Simulation summary

r2SCAN+rVV10 run on CH₃/Si(100)-(2×1)-H (one H bonded to each dimer atom), intact molecule, surface coverage 0.85 nm^-2 (remark: at best metastable, as a reacted form is lower in r2SCAN+rVV10; a bond of the surface opens) finished: surface deformation energy = 2.67 eV, adsorbate distortion energy = 0.36 eV, adsorbate-surface interaction energy E_int at the adsorbed geometry = -4.06 eV, nonlocal dispersion contribution to the adsorption energy = -0.12 eV, zero-point energy change upon adsorption (ΔZPE) = 0.17 eV, top harmonic vibrational wavenumber of the adsorbate = 3102 cm-1
r2SCAN+rVV10 run on SiMeCl3 adsorbed on fluorinated α-Al2O3(0001), with 15.3 bridging F per nm², intact molecule, surface coverage 0.73 nm^-2 finished: surface deformation energy = 0.00 eV, adsorbate distortion energy = 0.00 eV, adsorbate-surface interaction energy E_int at the adsorbed geometry = -0.33 eV, nonlocal dispersion contribution to the adsorption energy = -0.26 eV
r2SCAN+rVV10 run on WF₆ on clean NiAl(110), intact molecule, surface coverage 1.08 nm^-2 (remark: partly dissociated, with a bond stretched by over 18%; at best metastable, as a reacted form is lower in r2SCAN+rVV10) finished: surface deformation energy = 0.54 eV, adsorbate distortion energy = 6.17 eV, adsorbate-surface interaction energy E_int at the adsorbed geometry = -8.49 eV, nonlocal dispersion contribution to the adsorption energy = -0.47 eV
r2SCAN+rVV10 run on C₂H₆ on the fluorinated β-Ga₂O₃(010) surface carrying 2.9 terminal and 8.7 bridging F atoms per nm², intact molecule, surface coverage 0.73 nm^-2 (remark: the surface is metastable, as it has a lower form) finished: surface deformation energy = 0.06 eV, adsorbate distortion energy = 0.02 eV, adsorbate-surface interaction energy E_int at the adsorbed geometry = -0.50 eV, nonlocal dispersion contribution to the adsorption energy = -0.23 eV
r2SCAN+rVV10 run on acetic acid adsorbed on bare rutile SnO2(110), intact molecule, surface coverage 0.78 nm^-2 (remark: at best metastable, as a reacted form is lower in r2SCAN+rVV10) finished: surface deformation energy = 0.32 eV, adsorbate distortion energy = 0.26 eV, adsorbate-surface interaction energy E_int at the adsorbed geometry = -2.16 eV, nonlocal dispersion contribution to the adsorption energy = -0.30 eV
r2SCAN+rVV10 run on SiMe3(NHSiMe3) adsorbed on amorphous SiO2 with 4.1 F per nm², intact molecule, surface coverage 0.69 nm^-2 (remark: one small patch, and a learned potential made the glass; the surface is metastable, as it has a lower form) finished: surface deformation energy = 0.03 eV, adsorbate distortion energy = 0.04 eV, adsorbate-surface interaction energy E_int at the adsorbed geometry = -0.79 eV, nonlocal dispersion contribution to the adsorption energy = -0.64 eV
r2SCAN+rVV10 run on CF₃ adsorbed on OH-terminated amorphous HfO₂ (6.7 OH nm⁻²), intact molecule, surface coverage 0.84 nm^-2 (remark: one small patch, and a learned potential made the glass) finished: surface deformation energy = 2.86 eV, adsorbate distortion energy = 0.27 eV, adsorbate-surface interaction energy E_int at the adsorbed geometry = -3.69 eV, nonlocal dispersion contribution to the adsorption energy = -0.28 eV, zero-point energy change upon adsorption (ΔZPE) = 0.08 eV, top harmonic vibrational wavenumber of the adsorbate = 1275 cm-1
r2SCAN+rVV10 run on Hf(OtBu)4 adsorbed on TiN(111), with a full layer of O in the places of the next N, and H on one O in three, intact molecule, surface coverage 0.62 nm^-2 (remark: an idealized termination; at best metastable, as a reacted form is lower in r2SCAN+rVV10) finished: surface deformation energy = 0.87 eV, adsorbate distortion energy = 1.75 eV, adsorbate-surface interaction energy E_int at the adsorbed geometry = -4.33 eV, nonlocal dispersion contribution to the adsorption energy = -1.34 eV
r2SCAN+rVV10 run on Ta(NtBu)(NEt2)3 adsorbed on bare Ge(100), with buckled dimers (p(2×2)), intact molecule, surface coverage 0.39 nm^-2 finished: surface deformation energy = 1.25 eV, adsorbate distortion energy = 1.51 eV, adsorbate-surface interaction energy E_int at the adsorbed geometry = -4.72 eV, nonlocal dispersion contribution to the adsorption energy = -1.20 eV
r2SCAN+rVV10 run on Sb(SiMe3)3 adsorbed on bare Cu(111), intact molecule, surface coverage 0.67 nm^-2 finished: surface deformation energy = 0.04 eV, adsorbate distortion energy = 0.22 eV, adsorbate-surface interaction energy E_int at the adsorbed geometry = -2.40 eV, nonlocal dispersion contribution to the adsorption energy = -1.09 eV
r2SCAN+rVV10 run on EtSH adsorbed on Ru(0001), with a full layer of H in fcc hollows, intact molecule, surface coverage 0.99 nm^-2 finished: surface deformation energy = 0.06 eV, adsorbate distortion energy = 0.03 eV, adsorbate-surface interaction energy E_int at the adsorbed geometry = -0.54 eV, nonlocal dispersion contribution to the adsorption energy = -0.34 eV
r2SCAN+rVV10 run on NH3 adsorbed on hydroxylated MgO(111), with 13.1 bridging OH per nm², intact molecule, surface coverage 1.09 nm^-2 finished: surface deformation energy = 0.08 eV, adsorbate distortion energy = 0.00 eV, adsorbate-surface interaction energy E_int at the adsorbed geometry = -0.37 eV, nonlocal dispersion contribution to the adsorption energy = -0.10 eV, zero-point energy change upon adsorption (ΔZPE) = 0.06 eV, top harmonic vibrational wavenumber of the adsorbate = 3578 cm-1
r2SCAN+rVV10 run on W(NtBu)2(NMe2)2 adsorbed on amorphous Si3N4 with 4.3 NH2 and 4.3 NH per nm², intact molecule, surface coverage 0.43 nm^-2 (remark: partly dissociated, with a bond stretched by over 18%; one small patch, and a learned potential made the glass; the surface is metastable, as it has a lower form; a bond of the surface opens) finished: surface deformation energy = 2.62 eV, adsorbate distortion energy = 1.94 eV, adsorbate-surface interaction energy E_int at the adsorbed geometry = -5.99 eV, nonlocal dispersion contribution to the adsorption energy = -1.01 eV
r2SCAN+rVV10 run on ZrCl₄ on clean InP(110), intact molecule, surface coverage 0.68 nm^-2 finished: surface deformation energy = 0.61 eV, adsorbate distortion energy = 2.45 eV, adsorbate-surface interaction energy E_int at the adsorbed geometry = -4.59 eV, nonlocal dispersion contribution to the adsorption energy = -0.45 eV, zero-point energy change upon adsorption (ΔZPE) = 0.01 eV, top harmonic vibrational wavenumber of the adsorbate = 376 cm-1
r2SCAN+rVV10 run on atomic F adsorbed on a free monolayer of MoS2, with one top S in 16 missing, coverage 0.72 per nm² finished: surface deformation energy = 0.22 eV, adsorbate-surface interaction energy E_int at the adsorbed geometry = -4.72 eV, nonlocal dispersion contribution to the adsorption energy = -0.11 eV, zero-point energy change upon adsorption (ΔZPE) = 0.06 eV, top harmonic vibrational wavenumber of the adsorbate = 422 cm-1
r2SCAN+rVV10 run on RuCp2 adsorbed on GaN(0001), with OH on three in four of the top Ga atoms and H2O on the rest, intact molecule, surface coverage 0.95 nm^-2 (remark: the slab has an unscreened polarization field; the surface is metastable, as it has a lower form) finished: surface deformation energy = 0.08 eV, adsorbate distortion energy = 0.01 eV, adsorbate-surface interaction energy E_int at the adsorbed geometry = -0.66 eV, nonlocal dispersion contribution to the adsorption energy = -0.41 eV
r2SCAN+rVV10 run on N₂/Ir(111), clean surface, intact molecule, surface coverage 0.98 nm^-2 finished: surface deformation energy = 0.18 eV, adsorbate distortion energy = 0.02 eV, adsorbate-surface interaction energy E_int at the adsorbed geometry = -0.86 eV, nonlocal dispersion contribution to the adsorption energy = -0.16 eV, zero-point energy change upon adsorption (ΔZPE) = 0.07 eV, top harmonic vibrational wavenumber of the adsorbate = 2235 cm-1
r2SCAN+rVV10 run on CF₃COOH/Mo(110), clean surface, intact molecule, surface coverage 0.89 nm^-2 finished: surface deformation energy = 0.22 eV, adsorbate distortion energy = 3.54 eV, adsorbate-surface interaction energy E_int at the adsorbed geometry = -6.15 eV, nonlocal dispersion contribution to the adsorption energy = -0.44 eV
r2SCAN+rVV10 run on AlCl₃ on hydroxylated hexagonal La₂O₃(0001) at 10.0 OH nm⁻², intact molecule, surface coverage 0.83 nm^-2 (remark: partly dissociated, with a bond stretched by over 18%; one of several forms of this termination; the surface is metastable, as it has a lower form; a bond of the surface opens) finished: surface deformation energy = 3.13 eV, adsorbate distortion energy = 3.68 eV, adsorbate-surface interaction energy E_int at the adsorbed geometry = -10.87 eV, nonlocal dispersion contribution to the adsorption energy = -0.47 eV, zero-point energy change upon adsorption (ΔZPE) = 0.03 eV, top harmonic vibrational wavenumber of the adsorbate = 630 cm-1
r2SCAN+rVV10 run on TMG on clean Ta(110), intact molecule, surface coverage 0.81 nm^-2 (remark: at best metastable, as a reacted form is lower in r2SCAN+rVV10) finished: surface deformation energy = 0.57 eV, adsorbate distortion energy = 2.08 eV, adsorbate-surface interaction energy E_int at the adsorbed geometry = -4.81 eV, nonlocal dispersion contribution to the adsorption energy = -0.50 eV
r2SCAN+rVV10 run on Si₂H₆ adsorbed on hydroxylated anatase TiO₂(001) with 4.7 × 10¹⁴ terminal OH per cm², intact molecule, surface coverage 0.78 nm^-2 (remark: the real surface's reconstruction is left out; at best metastable, as a reacted form is lower in r2SCAN+rVV10) finished: surface deformation energy = 0.00 eV, adsorbate distortion energy = 0.05 eV, adsorbate-surface interaction energy E_int at the adsorbed geometry = -0.46 eV, nonlocal dispersion contribution to the adsorption energy = -0.26 eV
r2SCAN+rVV10 run on AlCl₃/Re(0001), clean surface, intact molecule, surface coverage 0.95 nm^-2 finished: surface deformation energy = 0.20 eV, adsorbate distortion energy = 0.81 eV, adsorbate-surface interaction energy E_int at the adsorbed geometry = -3.64 eV, nonlocal dispersion contribution to the adsorption energy = -0.59 eV, zero-point energy change upon adsorption (ΔZPE) = 0.02 eV, top harmonic vibrational wavenumber of the adsorbate = 478 cm-1
r2SCAN+rVV10 run on EtSH adsorbed on Si0.5Ge0.5(100), with OH on each dimer's Si and H on its Ge, on alternate sides of the row, intact molecule, surface coverage 0.82 nm^-2 (remark: one random arrangement of the alloy) finished: surface deformation energy = 0.15 eV, adsorbate distortion energy = 0.01 eV, adsorbate-surface interaction energy E_int at the adsorbed geometry = -0.74 eV, nonlocal dispersion contribution to the adsorption energy = -0.24 eV
r2SCAN+rVV10 run on CF3COOH adsorbed on diamond(100)-(2×1), with one H on each dimer atom, coverage 0.99 per nm², intact finished: surface deformation energy = 0.00 eV, adsorbate distortion energy = 0.01 eV, adsorbate-surface interaction energy E_int at the adsorbed geometry = -0.37 eV, nonlocal dispersion contribution to the adsorption energy = -0.26 eV